DFT results

formula  system  functional  remark  result
hexagonal 2H-WS₂ (P63/mmc) with S sites 1.56% occupied by As (5.7×10²⁰ dopants/cm³)  layered bulk, periodic dopants (q = 0), undoped r2SCAN+rVV10 cell, w/o SOC  TASK on r2SCAN+rVV10 geometries  not checked against measurements  hole–dopant coupling strength (RMS matrix element × cell volume, Δk = 0.57 Å⁻¹, 0.52 eV from the VBM) 62 eV Å³
Si₃Ge:Al (P-4m2, [Al] = 3.8×10²⁰ cm⁻³, 3.12% of Ge sites)  long-range-ordered alloy, regularly spaced neutral dopants, constrained to the pristine r2SCAN cell, no SO coupling  r²SCAN  not checked against measurements  hole–dopant coupling strength (RMS matrix element × cell volume, Δk = 0.49 Å⁻¹, 0.25 eV from the VBM) 31 eV Å³